{"compound": "CaEuPdPtGe6", "space_group": "Amm2", "method": "PBEsol+U", "remark": "doubtful: it includes the strain energy of another functional's geometry", "energy of mixing from Eu2PdPtGe6 and Ca2PdPtGe6 in the Amm2 structure [meV/atom]": -0.028}